Computed values

r2SCAN predicts that Y$_{3}$Au$_{4}$Ge$_{4}$ [Immm] has a L* of 77, a redness (a*) of 0.00, a colour coordinate b* of 0.00 and a CIELAB chroma C* of 0.00. r2SCAN gives Ca3AgIn3Sn2 [P-62m] an ε$_{2}$ at 0.5 eV excluding the intraband (Drude) term of 9.6, an ε$_{2}$ at 0.75 eV excluding the intraband (Drude) term of 13, an ε$_{2}$ at 1 eV excluding the intraband (Drude) term of 50, an ε$_{2}$ at 1.25 eV excluding the intraband (Drude) term of 43, an ε$_{2}$ at 1.5 eV excluding the intraband (Drude) term of 27 and an ε$_{2}$ at 2 eV excluding the intraband (Drude) term of 28.